Computed values

Task: estimate the PET-OMat-S (machine-learned potential) result for Sn$_{3}$PbSSeTe$_{2}$ in I4mm.
Answer: maximum phonon frequency at Γ (simulation cell) 188.7 cm⁻¹

Task: estimate the r2SCAN result for Ca substituting for Rb (10-fold site) in Rb5CoTeO2 in P4/mmm (1 in 20) (remark: doubtful: the moment doesn't fit the electron count, so bands are partly filled on this k-mesh).
Answer: cell spin magnetic moment 8.5 μ_B and largest local spin magnetic moment μ$_{spin}$ 1.779 μ_B

Q: What does PBEsol give for Fe3Al in Cmcm?
A: The cell volume per atom is 11.6 Å³ per atom.

Task: estimate the PBEsol result for a zinc atom occupying a palladium lattice site (Zn$_\text{Pd}$) in Ta-Pd compound Ta$_{3}$Pd in Pm$\bar{3}$n (1-in-8 replacement).
Answer: substitution energy E$_{sub}$ 0.79 eV

Task: estimate the LDA result for the (110) face of CsCl-type LaTl in Pm$\bar{3}$m (slab thickness = 5.5 Å) (remark: doubtful: it includes the strain energy of another functional's geometry).
Answer: surface energy γ 0.89 J/m^2

Q: What does GAM give for the (11-20) surface of SrCoAsO6 in P312 (4.9 Å film)?
A: The CBM depth below vacuum is 6.23 eV.

Q: What does r2SCAN give for the Ti-Nb-Ni-Cu compound TiNb$_{3}$NiCu$_{3}$ in Pmm2?
A: The average distance from Nb to its 14 nearest neighbors is 2.900 angstrom.

Task: estimate the PBEsol result for the (010) face of MgZn$_{3}$SeTe$_{3}$ in Cm (slab thickness = 8.5 Å).
Answer: surface energy γ 0.28 J/m^2

Task: estimate the r2SCAN result for the (111) face of Eu-Pd compound EuPd$_{3}$ in Pm$\bar{3}$m (slab thickness = 4.7 Å).
Answer: workfunction 3.62 eV

Task: estimate the HSE06 result for the (100) face of calcium iron oxide (CaFeO$_{3}$) in Pnma (slab thickness = 10.5 Å) (remark: doubtful: it includes the strain energy of another functional's geometry).
Answer: surface energy γ 0.74 J/m^2

Q: What does PBEsol give for tin lead cadmium sulfide (SnPb$_{2}$Cd$_{2}$S$_{5}$) in Cm (remark: doubtful: the gap is so narrow that the bands may be inverted)?
A: The reciprocal of the direction-averaged inverse hole effective mass is 0.347 mₑ.

Q: What does PBEsol+DMFT give for Zr$_{4}$V$_{2}$C$_{3}$N$_{3}$ in P3m1?
A: The largest screened d-shell local moment in the paramagnetic phase is 1.392 μ_B and the largest unscreened (instantaneous) d-shell local moment is 2.131 μ_B.

Q: What does HSEsol give for the (110) surface of VPt8 in I4/mmm (5.9 Å film)?
A: The workfunction is 5.61 eV.

Task: estimate the PBEsol result for an aluminum atom occupying a scandium lattice site (Al$_\text{Sc}$) (site 3 of 3) in scandium indium nitride (Sc$_{5}$InN$_{6}$) in P2/m (1-in-10 replacement).
Answer: substitution energy E$_{sub}$ 2.14 eV

Task: estimate the MVS result for the Yb-Pb compound YbPb in P4/mmm (remark: doubtful).
Answer: density of states within about 0.2 eV of the Fermi energy 0.311 states/eV per atom and average electron speed at the Fermi level 11.51 10⁵ m/s

Q: What does r2SCAN give for a carbon atom occupying a phosphorus lattice site (C$_\text{P}$) (site 3 of 5) in Nb$_{8}$AsP$_{7}$ in Amm2 (1-in-14 replacement)?
A: The a-axis lattice constant is 3.329 angstrom, the b lattice parameter is 6.680 angstrom, the c-axis lattice parameter is 22.88 angstrom, the mean distance between the dopant and its 6 nearest neighbours is 2.396 angstrom and the atomic volume change ΔΩ/Ω$_{0}$ is -1.640 %.